Computed values

Ga2AlN3 (P-4m2), neutral Ga vacancy (site 3 of 3), 48-atom cell
functional: r2SCAN
mean outward shift of the defect site's first shell of neighbours: 0.182 Å
largest shift of a host atom: 0.182 Å

tetragonal Ca2Rh4InGa3 (P-4m2), neutral Rh antisite on the Ga site (Rh_Ga) (5-fold site), 30-site supercell
functional: r2SCAN
mean outward shift of the defect site's first shell of neighbours: -0.018 Å
largest shift of a host atom: 0.239 Å